Computed values

Formula; Space group; Case; Functional; Remark; Result; experimental value
Gd3AlO6; Cmc21; -; DFT-PBE; -; "density 7.10 g/cm³; energy above competing phases 8 meV/atom; cohesive energy 6.67 eV/atom"; -
ZrBe2Ca2N4; R-3m; -; DFT-HSE06; -; theoretical band gap 1.88 eV; -
InPtTm; P-62m; -; DFT-PBE; -; "shear modulus 32.9 GPa; Young's modulus 89 GPa"; -
Ni5Os3Ta4Te8; P1; -; r²SCAN+rVV10; -; volume 20.4 Å³ per atom; -
In2Ag7Tm3; P-3m1; -; DFT-PBE; -; "density 9.97 g/cm³; energy above competing phases 21 meV/atom; states at Fermi level 0.48 per eV per atom"; -
AuLaOSe; Cmme; -; DFT-HSE06; -; theoretical band gap 1.59 eV; -
CuBaSeF; Cmme; -; DFT-HSE06; -; volume 22.7 Å³ per atom; -
ordered Zr3Sn0.5Si0.5; Pm-3; -; DFT-r2SCAN; -; volume 21.2 Å³ per atom; -
Cs2CdTl7; P42/mcm; -; DFT-r2SCAN; -; energy of formation -0.10 eV per atom; -
rhombohedral AgBiSe2; R-3m; -; optB86b-vdW; -; density 8.01 g/cm³; AgBiSe2 (room-temperature phase, hexagonal, P-3m1): density = 7.94 g/cm³ (298 K, X-ray)
Al5La4Si3H4; Pmm2; element: H; DFT-PBE; -; energy above rivals once emptied of H 6 meV per atom; -
NiAs-type cobalt(II) sulfide; -; -; DFT-r2SCAN; the magnetic order is undecided; "largest atomic moment 1.64 μB; magnetisation 0.00 T; size of the spin polarisation at Fermi level 0.0 %"; -
calcite-type aluminum orthoborate; -; -; DD-r²SCANH; -; theoretical band gap 10.12 eV; -
Cd3AgPd2; P4/mmm; -; DFT-r2SCAN; -; volume 17.6 Å³ per atom; -
U3RaRb4O12; Amm2; spin-paired calculation; r²SCAN+rVV10; -; "density 6.60 g/cm³; cohesive energy 5.86 eV/atom"; -
AlV2B6; R-3m; spin-paired calculation; DFT-r2SCAN; -; "shear modulus 201 GPa; Young's modulus 479 GPa"; -
TiOsP; Pnma; -; DFT-r2SCAN; -; volume 13.9 Å³ per atom; -
VZnMgLiO4; P41; -; r²SCAN+U; -; density 4.75 g/cm³; -
iodine; P41212; -; DFT-PBE; -; energy of formation 0.00 eV per atom; -
Be3MgKF9; R3; -; DFT-r2SCAN; -; "least principal strain coefficient in a field along the polar axis -1.0 pC/N; largest coupling of a shear thickness vibration 0.7 %; largest transverse coefficient e31,f of a clamped film 0.09 C/m²; largest harvesting figure e31,f²/ε 0.2 GPa"; -
potassium metaphosphate; P212121; -; DD-r²SCANH; -; theoretical band gap 9.95 eV; -
manganese sulfide; R-3m; -; r²SCAN+rVV10; -; net moment 0.00 μB per atom; -
MnVO7As; P1; -; DFT-r2SCAN; -; volume 11.9 Å³ per atom; -
ZnPtSc; P63/mmc; -; DFT-r2SCAN; -; net moment 0.00 μB per atom; -